With r2SCAN, we obtain for MgReN2 (P63/mmc) a V/N of 10 A^3/atom.
With HSE06+D3, we obtain for a neutral S vacancy defect (VS) in Lu₂Sn₂S₅ (P3̄m1, trigonal) a change in net spin moment caused by a single vacancy of 0.00 Bohr magnetons.
Calculations on Th₃CN₂ (P3̄m1, trigonal) with r2SCAN yield a mass per unit volume of 11.29 g/cc, a decomposition energy ΔE_d (compound minus competing phases) of 1 meV per atom, an E_coh of 7.15 eV/atom and a density of states at the Fermi level of 0.37 per eV per atom.
With r2SCAN+rVV10, we obtain for LaAgTe2 (R-3m) a calculated electronic band gap of 1.9 eV.
With r2SCAN, we obtain for CaCu3Co4O12 (Im-3) a formation energy of -1.3 eV/atom.
With r2SCAN+rVV10, we obtain for CsZr8Si8Sb4Te4 (Cmmm) a mass per unit volume of 5.85 g/cc, a decomposition energy ΔE_d (compound minus competing phases) of -3 meV per atom, an E_coh of 5.17 eV/atom and a density of states at the Fermi level of 0.25 per eV per atom.
Calculations on hafnium(III) bromide (P6₃/mcm, hexagonal) with r2SCAN+rVV10 yield a mass per unit volume of 5.82 g/cc, a decomposition energy ΔE_d (compound minus competing phases) of 8 meV per atom and a density of states at the Fermi level of 0.24 per eV per atom.
Calculations on Nd₆Ge₂RuS₁₄ (P3, trigonal) with r2SCAN yield a formation energy of -1.7 eV/atom.
With r2SCAN+rVV10, we obtain for PrAgTe2 (P-421m) a formation energy of -1.1 eV/atom.
Calculations on Li₄Ca₄Sb₃As (Pm, monoclinic) with r2SCAN+rVV10 yield a formation energy of -1.1 eV/atom.
With r2SCAN, we obtain for the (10-10) surface of MnAs (P63/mmc) an E_vac − E_F of 4.6 eV.
With HSE06, we obtain for Li2AgAs (Cmcm) a calculated smallest direct band-gap energy E_g,dir of 0.65 eV.